Cs2CdCl3F in Immm by r²SCAN+rVV10 shifted to the HSE06 gap => refractive index at long wavelengths 1.67, electronic permittivity 2.80, refractive index at 589 nm 1.70, birefringence at long wavelengths 0.046, birefringence at 589 nm 0.050, Abbe number 45
Rb2U3PuO12 in R-3m by r²SCAN shifted to the HSE06 gap => refractive index at long wavelengths 1.92, electronic permittivity 3.70, refractive index at 589 nm 1.98, birefringence at long wavelengths 0.054, birefringence at 589 nm 0.059, Abbe number 23
SnF4 in Cmmm by r²SCAN+rVV10 shifted to the HSE06 gap => refractive index at long wavelengths 1.53, electronic permittivity 2.34, refractive index at 589 nm 1.54, birefringence at long wavelengths 0.082, birefringence at 589 nm 0.085, Abbe number 67
CoMnSeO6 in C2/c by r²SCAN+U shifted to the HSE06 gap => refractive index at long wavelengths 2.48, electronic permittivity 6.13, refractive index at 589 nm 2.92, birefringence at long wavelengths 0.257, birefringence at 589 nm 0.637, onset of direct absorption at 1 per μm 1.84 eV
SrAg2Se2 in I4/mmm by r²SCAN shifted to the HSE06 gap => refractive index at long wavelengths 2.84, electronic permittivity 8.07, refractive index at 589 nm 3.25, birefringence at long wavelengths 0.514, birefringence at 589 nm 0.948, onset of direct absorption at 1 per μm 1.49 eV
Cs4P2Se9 in C2/c by r²SCAN+rVV10 shifted to the HSE06 gap => refractive index at long wavelengths 2.22, electronic permittivity 4.92, refractive index at 589 nm 2.41, birefringence at long wavelengths 0.222, birefringence at 589 nm 0.324, onset of direct absorption at 1 per μm 2.56 eV
Rb2CaPuO6 in Fm-3m by r²SCAN shifted to the HSE06 gap+SOC => refractive index at long wavelengths 2.06, electronic permittivity 4.23, refractive index at 589 nm 2.31, onset of direct absorption at 1 per μm 2.15 eV, calculated onset above band gap 0.01 eV, onset of direct absorption at 10 per μm 3.61 eV
Ba4BiScTi4O15 in Cmmm by r²SCAN shifted to the HSE06 gap+SOC => refractive index at long wavelengths 2.37, electronic permittivity 5.62, refractive index at 589 nm 2.49, birefringence at long wavelengths 0.017, birefringence at 589 nm 0.019, Abbe number 14
CeAcBeN3 in P21/m by r²SCAN shifted to the HSE06 gap => refractive index at long wavelengths 2.78, electronic permittivity 7.76, refractive index at 589 nm 3.32, birefringence at long wavelengths 0.155, birefringence at 589 nm 0.328, onset of direct absorption at 1 per μm 1.95 eV
CsNa3U4Mo2O20 in P-1 by r²SCAN shifted to the HSE06 gap+SOC => refractive index at long wavelengths 1.93, electronic permittivity 3.73, refractive index at 589 nm 1.99, birefringence at long wavelengths 0.036, birefringence at 589 nm 0.021, Abbe number 20
Cs4TlI5 in I4 by r²SCAN+rVV10 shifted to the HSE06 gap => refractive index at long wavelengths 1.81, electronic permittivity 3.26, refractive index at 589 nm 1.86, birefringence at long wavelengths 0.004, birefringence at 589 nm 0.001, Abbe number 20
C12H18Cd3N12O2S4 in P-1 by r²SCAN+rVV10 shifted to the HSE06 gap => refractive index at long wavelengths 1.81, electronic permittivity 3.27, refractive index at 589 nm 1.85, birefringence at long wavelengths 0.194, birefringence at 589 nm 0.216, Abbe number 28
K4HgSb2 in R-3m by r²SCAN+rVV10 shifted to the HSE06 gap => refractive index at long wavelengths 2.43, electronic permittivity 5.90, refractive index at 589 nm 3.24, birefringence at long wavelengths 0.843, birefringence at 589 nm 1.863, onset of direct absorption at 1 per μm 2.00 eV
RbTlBeBr4 in P21/m by r²SCAN shifted to the HSE06 gap+SOC => refractive index at long wavelengths 1.88, electronic permittivity 3.53, refractive index at 589 nm 1.93, birefringence at long wavelengths 0.023, birefringence at 589 nm 0.027, Abbe number 25
K3Fe2O4 in Fdd2 by r²SCAN+U shifted to the HSE06 gap => refractive index at long wavelengths 1.85, electronic permittivity 3.43, refractive index at 589 nm 1.92, birefringence at long wavelengths 0.015, birefringence at 589 nm 0.015, onset of direct absorption at 1 per μm 3.49 eV
BiMg2RhO6 in R3 by r²SCAN shifted to the HSE06 gap => refractive index at long wavelengths 2.99, electronic permittivity 8.95, refractive index at 589 nm 4.61, birefringence at long wavelengths 0.087, birefringence at 589 nm 2.287, onset of direct absorption at 1 per μm 1.27 eV
Rb2CuBr4 in P4/mmm by r²SCAN+rVV10 shifted to the HSE06 gap => refractive index at long wavelengths 1.78, electronic permittivity 3.18, refractive index at 589 nm 2.10, birefringence at long wavelengths 0.269, birefringence at 589 nm 0.682, onset of direct absorption at 1 per μm 2.27 eV
Ba3ThSe7 in Imm2 by r²SCAN+rVV10 shifted to the HSE06 gap => refractive index at long wavelengths 2.44, electronic permittivity 5.96, refractive index at 589 nm 2.68, birefringence at long wavelengths 0.110, birefringence at 589 nm 0.080, onset of direct absorption at 1 per μm 2.15 eV
Cs2FeCuH6 in P-3m1 by r²SCAN shifted to the HSE06 gap => refractive index at long wavelengths 1.98, electronic permittivity 3.91, refractive index at 589 nm 2.12, birefringence at long wavelengths 0.407, birefringence at 589 nm 0.624, onset of direct absorption at 1 per μm 2.79 eV
AmSiBO5 in P31 by r²SCAN shifted to the HSE06 gap => refractive index at long wavelengths 1.78, electronic permittivity 3.17, refractive index at 589 nm 1.81, birefringence at long wavelengths 0.015, birefringence at 589 nm 0.020, Abbe number 37
double perovskite Sr2HoNbO6 by r²SCAN shifted to the HSE06 gap => refractive index at long wavelengths 2.01, electronic permittivity 4.03, refractive index at 589 nm 2.05, birefringence at long wavelengths 0.009, birefringence at 589 nm 0.010, Abbe number 32
ZnSeBr in P2/m by r²SCAN+rVV10 shifted to the HSE06 gap => refractive index at long wavelengths 2.19, electronic permittivity 4.78, refractive index at 589 nm 2.28, birefringence at long wavelengths 0.197, birefringence at 589 nm 0.228, onset of direct absorption at 1 per μm 2.80 eV
Cs2SrPbF6 in Fm-3m by r²SCAN shifted to the HSE06 gap+SOC => refractive index at long wavelengths 1.58, electronic permittivity 2.48, refractive index at 589 nm 1.59, Abbe number 44, onset of direct absorption at 1 per μm 5.69 eV, calculated onset above band gap 0.06 eV
PbYCuSe3 in Cmcm by r²SCAN shifted to the HSE06 gap => refractive index at long wavelengths 3.03, electronic permittivity 9.18, refractive index at 589 nm 3.48, birefringence at long wavelengths 0.162, birefringence at 589 nm 0.269, onset of direct absorption at 1 per μm 2.23 eV
Tl2NiCo3F12 in C2/m by r²SCAN+U shifted to the HSE06 gap => refractive index at long wavelengths 1.71, electronic permittivity 2.92, refractive index at 589 nm 1.80, birefringence at long wavelengths 0.093, birefringence at 589 nm 0.161, onset of direct absorption at 1 per μm 2.42 eV
metavariscite-type InPO4·2H2O by r²SCAN shifted to the HSE06 gap => refractive index at long wavelengths 1.57, electronic permittivity 2.48, refractive index at 589 nm 1.59, birefringence at long wavelengths 0.022, birefringence at 589 nm 0.022, Abbe number 71
Sr2OBr2 in Ibam by r²SCAN+rVV10 shifted to the HSE06 gap => refractive index at long wavelengths 1.80, electronic permittivity 3.24, refractive index at 589 nm 1.83, birefringence at long wavelengths 0.022, birefringence at 589 nm 0.023, Abbe number 37
K2UGeTe4 in P2/m by r²SCAN+rVV10 shifted to the HSE06 gap => refractive index at long wavelengths 2.78, electronic permittivity 7.74, refractive index at 589 nm 3.34, birefringence at long wavelengths 0.410, birefringence at 589 nm 1.023, onset of direct absorption at 1 per μm 1.94 eV
CH6N6O in P2_1/c by r²SCAN+rVV10 shifted to the HSE06 gap => refractive index at long wavelengths 1.70, electronic permittivity 2.88, refractive index at 589 nm 1.72, birefringence at long wavelengths 0.275, birefringence at 589 nm 0.297, Abbe number 41
RbBeP in Pnma by r²SCAN+rVV10 shifted to the HSE06 gap => refractive index at long wavelengths 2.32, electronic permittivity 5.37, refractive index at 589 nm 2.52, birefringence at long wavelengths 0.328, birefringence at 589 nm 0.481, Abbe number 7.4
NaCrTiO4 in Imma by r²SCAN+U shifted to the HSE06 gap => refractive index at long wavelengths 2.05, electronic permittivity 4.20, refractive index at 589 nm 2.11, birefringence at long wavelengths 0.055, birefringence at 589 nm 0.061, Abbe number 23
C6H10O3 in P-1 by r²SCAN+rVV10 shifted to the HSE06 gap => refractive index at long wavelengths 1.70, electronic permittivity 2.87, refractive index at 589 nm 1.74, birefringence at long wavelengths 0.355, birefringence at 589 nm 0.426, Abbe number 19